Computed values

When Sr3Ga2SnSi (space group Imm2) (+2.25% shear strain between [001] and [100]) is calculated with HSE06, the lowest optical phonon at the zone centre (negative if imaginary) is 58.10 cm⁻¹.

When SiGe4C (space group P3m1) is calculated with HISS (remark: without LO-TO splitting), the top optical phonon is 692 cm⁻¹.